Computed values

Formula; Case; Theory; Remark; Result
clean TiN(100); reaction AlHMe2 → AlMe2* + H* (AlHMe2 = hydridodimethylaluminium), simulation cell cross-section 1.16 nm²; RPBE//r2SCAN+rVV10; "not checked against measurements; a structure isn't fully relaxed"; energy of the adsorbed products relative to the separated reactants 0.31 eV
vacancy–substitutional complex V_Se–Fe_W in a freestanding 2H-WSe2 sheet; -; rev-vdW-DF2; "its spin or shape changed in this method; a lower bound, as the guest's own compounds aren't counted; not checked against measurements"; "formation energy at q = 0 under tungsten-rich conditions with body-centered cubic iron as the Fe source 3.04 eV; formation energy at q = 0 under selenium-rich conditions with body-centered cubic iron as the Fe source 2.30 eV"
glassy In2O3; "O atom (bonded to 4 In; 3.00 Å from the defect) at an O vacancy (charge 0; the missing O was bonded to 4 In; nearest metals In at 1.8 Å, In at 2.0 Å, In at 2.6 Å, In at 3.0 Å and In at 3.7 Å)"; LAK on r2SCAN geometries; "such values missed their lab check; a learned potential made the glass; it may ionize in a larger cell"; C_Q(¹⁷O) 3.50 MHz
anatase TiO2 with 4 In for Ti and 4 Sb for Ti in 8 formula units; lowest arrangement found, stress-free, space group I-4m2; r2SCAN+rVV10; not checked against measurements; "effective coordination number (ECN) of indium 5.6; max. In displacement from ideal site 0.00 Å; max. O displacement from ideal site 0.24 Å"
free-standing (001) slab of nonpolar orthorhombic (Pbcn) ZrO2 with 4 cation layers; hkl relative to a 5.0 Å × 5.6 Å × 5.2 Å cell, unpassivated; r2SCAN on r2SCAN+rVV10 geometries; not checked against measurements; bulk energy difference ΔE, parent phase minus monoclinic (P21/c) phase 125.9 meV per cation
ALD surface step H2* + O* → OH* + H* on Ru(0001) with 11.8 nm⁻² of preadsorbed O; cell cross-section 1.02 nm^2; optB88-vdW//rev-vdW-DF2; "not checked against measurements; a stray imaginary mode, so a lower structure may lie near"; reaction energy at infinite separation of the adsorbed species -0.53 eV
reactant complex of the gas-phase ligand exchange Rh(CH2CHCHCH2)Cp + AlH3 → RhH(CH2CHCHCH2) + AlH2Cp; 2S+1 = 1; ωB97X-D3(BJ); -; "entropy relative to the separated reactants at 298 K and 1 bar -156.8 J/(mol K); Rh···Al separation in the additional bonding contact between the reactants 2.70 Å; MBO of the extra Rh–Al bond between the two reactants 0.33; C···Al separation in the additional bonding contact between the reactants 1.98 Å; MBO of the extra C–Al bond between the two reactants 0.90; sum of Hirshfeld atomic charges Σq over the fragment from reactant 1 0.18 e"
bare W(110) surface; "reaction Mo(cht)(CO)3 → Mo(cht)(CO)2* + CO* (Mo(cht)(CO)3 = tricarbonyl(cycloheptatriene)molybdenum) at a full inhibitor layer of bis(dimethylamino)dimethylsilane (bound by SiMe2(NMe2)2 → SiC4H12N* + C2H6N*; 1.3 per nm²), 1.48 nm² supercell, gas pressure 10 Pa"; transition-state theory on rev-vdW-DF2//r2SCAN+rVV10; "not checked against measurements; a spectator ligand has slipped on or left its metal; from a constrained structure, not a true saddle; the inhibitors move aside, over an unknown barrier; the rate leaves out the wait in a deeper state, so may be far too fast; the top may be a constrained point on the way into the layer; with estimated vibrations"; "log10 of the net turnover frequency in s⁻¹ at 150 °C, neglecting competing reactions -19.2; log10 of the net turnover frequency in s⁻¹ at 250 °C, neglecting competing reactions -16.5; log10 of the net turnover frequency in s⁻¹ at 350 °C, neglecting competing reactions -14.6"
the gas-phase dissociative ionization e⁻ + LuI3 → LuI2 + I⁺ + 2 e⁻; -; r2SCAN-D4//ωB97X-D3(BJ); "not checked against measurements; includes a large, rough spin-orbit shift"; thermochemical threshold at 0 K 14.22 eV
the gas-phase dissociative electron attachment e⁻ + PMe2(NEt2) → PMe(NEt2) + CH3⁻; -; PBE0-D3(BJ)//ωB97X-D3(BJ); not checked against measurements; thermochemical threshold at 0 K 2.92 eV
an extra Zn atom in amorphous SiOₓ with x = 1.5; charge +2, Fermi level at mid-gap, mean over cells' lowest sites; r²SCAN; "not checked against measurements; the glass is a bond-switching model"; "solution energy relative to bulk Zn 3.79 eV; solution energy relative to a free Zn atom 2.32 eV"
unsupported (111) nanosheet comprising 5 cationic layers of orthorhombic Pca21-HfO2; 1 by 2 cell, polar axis c, positive face takes up 1 OH⁻ and negative face an equal number of H⁺ per 90 Å² cell; r2SCAN+rVV10; "not checked against measurements; includes the effect of the field from its faces' net charge"; "surface excess energy per unit area relative to the parent crystal and gaseous H2O at 0 K, averaged over both sides 1.488 J m-2; energy with respect to the bulk monoclinic (P21/c) phase and isolated H2O at 0 K 462.0 meV per cation; reaction energy relative to the bare film per pair of charges added to the surfaces, with uptake of H2O (negative if favorable) -3.082 eV"
anatase-based superlattice with TiO2 and SnO2 layers parallel to the (001) plane; 1/1 periodicity in cation planes, stress-free I-4m2 structure, ideal anatase frame with a ≤ b; PBEsol on r2SCAN+rVV10 geometries; not checked against measurements; "mean Born effective charge Z*_aa of O -2.62 e; site-averaged b-axis Born effective charge of oxygen -2.62 e; average dynamical effective charge of oxygen in the c direction -2.43 e"
Ge(100)-(2×1) with one Cl on each dimer atom, with adsorbed AlMe2Cl; molecular adsorption, coverage 0.78 nm⁻²; ωB97M-V//r2SCAN+rVV10; "not checked against measurements; at best metastable, as a reacted form is lower in r2SCAN+rVV10"; adsorption energy relative to ½ [AlMe2Cl]2 -0.03 eV
anatase TiO2 with 2 Hf for Ti in 8 formula units; one quasi-random cell, stress-free, space group P-1, the ideal anatase cell's axes a ≤ b, single domain at 0 K and fixed strain; GGA-PBEsol; "the same calculation in r2SCAN+rVV10 missed its lab check; functionals give different space groups"; "a-axis relative permittivity between −1 and +1 MV/cm 95.4; induced polarization along the a axis at E = 1 MV/cm 8.36 μC cm⁻²; volumetric energy density on charging to 1 MV cm⁻¹ along a 3.69 J/cm³"
I⁺ + F⁻ ion-pair channel in gas-phase electron–IF collisions; -; r2SCAN-D4//ωB97X-D3(BJ); not checked against measurements; thermochemical threshold at 0 K 9.79 eV
the asymmetric 78° grain boundary (1 -2 11)/(6 1 -11) in Os2Al3-type Ru2Al3; -; RPBE; not checked against measurements; GBE 1.35 J m-2
w-AlN:Lu with Lu at 33.3% of cation sites; (0001) film, ε_xx = ε_yy = -3%, single SQS cell (Al32Lu16N48), single ferroelectric domain; LDA; not checked against measurements; "C11 300 GPa; C12 159 GPa; C13 140 GPa; C33 286 GPa; C44 62 GPa"
amorphous InGaZnO4 with 6.9 OH per nm²; "B atom (in B2H5; bonded to 4 H and B) of reacted B2H6 (split into B2H5 (on O) and H (on Ga)), coverage 0.86 per nm²"; r2SCAN ΔSCF on r2SCAN+rVV10 geometries; "not checked against measurements; one small patch, and a learned potential made the glass; the surface is metastable, as it has a lower form; other products may be lower"; "B 1s binding energy shift relative to B bonded to 4 H and B in gas-phase B2H6 -2.08 eV; B 1s BE shift due to initial-state effects (ref. B bound to 4 H and B in B2H6 vapour) -0.55 eV; B 1s BE shift due to final-state effects (ref. B bound to 4 H and B in B2H6 vapour) -1.53 eV"
amorphous In-Ga oxide (In:Ga = 1:1); "In atom (bonded to 7 O; 2.69 Å from the defect) at interstitial H (charge +1; as a hydroxyl; nearest metals In at 2.6 Å, In at 2.7 Å, In at 2.7 Å, In at 3.0 Å and Ga at 3.0 Å)"; LAK on r2SCAN geometries; "such values missed their lab check, which had only other elements; a learned potential made the glass; includes a lasting rearrangement of the glass"; indium-115 quadrupolar coupling C_Q -197 MHz
substrate-free brookite-type TiO2 film ((210) orientation, 3 cation layers); hkl relative to a 9.2 Å × 5.4 Å × 5.1 Å cell, unpassivated; LDA on r2SCAN+rVV10 geometries; "not checked against measurements; these methods wrongly put other TiO2 phases below rutile"; "energy relative to bulk rutile (P42/mnm) 324.1 meV per cation; ΔE_bulk of the parent crystal vs. rutile (P42/mnm) -31.7 meV per cation"
individual Ti atom on a free-standing 1H-TaS2 membrane with a single-atom Ta vacancy; -; RPBE on rev-vdW-DF2 geometries; the same calculation in r2SCAN+rVV10 missed its lab check; "binding energy at the most stable site, relative to the free atom (positive = bound) 10.43 eV; energy change from an adatom on the pristine sheet to the most stable site -4.64 eV"
free pair of neutral sulfur and chromium atoms; lowest-energy electronic state found; scalar-relativistic r2SCAN; -; "HOMO level at 1.1 Å separation -4.30 eV; HOMO level at 1.2 Å separation -3.65 eV; HOMO level at 1.3 Å separation -4.06 eV; HOMO level at 1.4 Å separation -3.70 eV; HOMO level at 1.5 Å separation -3.86 eV; HOMO level at 1.6 Å separation -4.05 eV"
gaseous Cu(OMe)2; name: dimethoxocopper; ωB97M-V//ωB97X-D3(BJ); "not checked against measurements; the double hybrid and the other functionals disagree"; "vertical first electron affinity 2.23 eV; electron affinity E(optimized neutral) − E(optimized anion) 2.55 eV; VDE (anion) 2.97 eV"